When the reaction [C2H3O2]* + TiCl4 → Cl* + [C2H3O2]TiCl3* at a full inhibitor layer of acetic acid (bound by AcOH → C2H3O2* + ½ H2; 7.6 per nm²), less one molecule per cell, on bare Ru(0001) (1.57 nm² cell, gas at 10 Pa) is calculated with transition-state theory on r2SCAN+rVV10 (remark: not checked against measurements; from a constrained structure, not a true saddle; with estimated vibrations), the Arrhenius activation energy of the reaction from the adsorbed state (250 °C) is 0.27 eV, the log10 of the prefactor of the reaction from the adsorbed state in s⁻¹ (250 °C) is 12.7, the log10 of the rate constant of the reaction from the adsorbed state in s⁻¹ (250 °C) is 10.0, the log10 of the reverse rate constant in s⁻¹ (250 °C) is 0.8 and the log10 of the forward rate per site in s⁻¹, ignoring the reverse reaction (250 °C) is 3.5.
We ran rev-vdW-DF2//r2SCAN+rVV10 on the reaction MoCl5 → MoCl4(NH)* + Cl* (in which its Mo-Cl bond parts, with what it took from the surface in brackets) on AlN(0001) with 0.75 ML NH2 + 0.25 ML NH3 on the surface Al atoms (1.00 nm² supercell) (remark: r2SCAN+rVV10 missed its lab check on barriers; other bonds change too; the polar slab has an unscreened field) and found that its transition-state energy (relative to the separated reactants) is 0.35 eV.
We ran RPBE on a vacant Y site on the Si/Y-terminated (001) facet of YSi (structure type CrB) (bulk-terminated surface) (remark: the same calculation in r2SCAN missed its lab check on pure metals' adatoms; a lower path may exist; this ideal face wouldn't be stable in equilibrium) and found that its migration barrier (across [100]) is 2.61 eV and its activation energy of diffusion, formation plus migration (across [100], stoichiometric crystal at 300 °C) is 3.54 eV.
We ran r2SCAN+rVV10 on WF6 adsorbed on clean cobalt (0001) surface (0.84 nm² supercell) and found that its change in the cell's dipole moment on adsorption (positive if its positive end points outward) is -0.38 e Å, its change in work function on adsorption is 0.82 eV, its zero-point correction to the adsorption energy is -0.01 eV and its harmonic entropy of adsorption (250 °C, 1 bar) is -172 J/(mol K).
We ran r2SCAN-D4//ωB97X-D3(BJ) on F⁺ fragment ion production via e⁻ + AlOF2 → AlOF + F⁺ + 2e⁻ in the gas phase (remark: not checked against measurements) and found that its thermochemical threshold energy at 0 K is 22.54 eV.
When the reaction [C4H7O]* + Hf(NMe2)4 → NMe2* + [C4H7O]Hf(NMe2)3* (Hf(NMe2)4 = tetrakis(dimethylamido)hafnium) at a full inhibitor layer of butanal (bound by butanal → C4H7O* + ½ H2; 4.0 per nm²) on clean tungsten (110) surface (1.48 nm² surface unit cell, gas-phase pressure of 10 Pa) is calculated with transition-state theory on rev-vdW-DF2//r2SCAN+rVV10 (remark: not checked against measurements; from a constrained structure, not a true saddle; with estimated vibrations), the log10 of the rate constant of the reaction from the adsorbed state in s⁻¹ (250 °C) is -29.4.
When a hydroxyl's O at interstitial H (charge +1) in amorphous indium gallium zinc oxide with an atomic ratio of In:Ga:Zn = 2:2:1 is calculated with LAK with a full core hole on r2SCAN geometries (remark: such values missed their lab check; a learned potential made the glass; some sites include a lasting rearrangement of the glass), the shift of the onset of the O K-edge absorption (relative to the same atom without the defect, mean over 16 sites) is 1.88 eV, the shift of the onset of the O K-edge absorption (relative to the same atom without the defect, lowest of 16 sites) is 1.08 eV, the shift of the onset of the O K-edge absorption (relative to the same atom without the defect, highest of 16 sites) is 2.72 eV, the scatter (1σ) of the shift of the onset of the O K-edge absorption (over 16 sites) is 0.44 eV, the shift of the onset of the O K-edge absorption (relative to the same atom without the defect, mean over the 3 sites where it's bonded to 1 Ga and 1 Zn) is 1.95 eV and the shift of the onset of the O K-edge absorption (relative to the same atom without the defect, mean over the 3 sites where it's bonded to 1 In and 1 Ga) is 1.33 eV.
When the reaction Ni(CH2CHCH2)(Cp)* → Ni(CH2CHCH2)* + (Cp)* on Ni/Si-terminated NiSi(111) precovered with 2.6 Si per nm² (surface cell area 1.16 nm²) is calculated with optB88-vdW//rev-vdW-DF2 (remark: the same calculation in rev-vdW-DF2 missed its lab check on clean surfaces' barriers; the clean surface was searched harder than the layer; DFT didn't follow the whole path; the clean surface's value is doubtful; it binds differently on the clean surface), the energy of the transition state less that on the clean surface, both relative to the gas is 0.50 eV.
We ran rev-vdW-DF2 on atomic Co on a single SnS2 sheet (1T polytype, isolated adatom) (remark: the same calculation in r2SCAN+rVV10 missed its lab check on metal adatoms) and found that its adsorption energy from the free atom (negative if bound) is -4.508 eV.
When the gas-phase dissociative electron attachment e⁻ + SnMeI3 → SnI3 + CH3⁻ is calculated with B2GP-PLYP-D3(BJ)//ωB97X-D3(BJ) (remark: not checked against measurements), the thermochemical threshold energy at 0 K is 2.59 eV.
When tetragonal YNi4As2 (P42/mnm) (DFT-r2SCAN optimised crystal structure) is calculated with LAK, the mean Fermi velocity is 2.76 ×10⁵ m/s.
We ran r2SCAN-D4/SMD//B3LYP-D4 on the aqueous cleavage of the Si-Si bond of SiH(OH)-SiH2 in the ring SiH(OH)(SiH2)3 (a cluster model of amorphous silicon) by HF2⁻ (3 further explicit waters, etchant at 1 mol/L, associative path) (remark: this method missed its lab check) and found that its Gibbs energy barrier at 25 °C (largest rise from the reactants or any minimum reached first) is 39.7 kJ/mol and its log10 of the Eyring rate per bond in s⁻¹ (25 °C, 1 mol/L of etchant) is 5.8.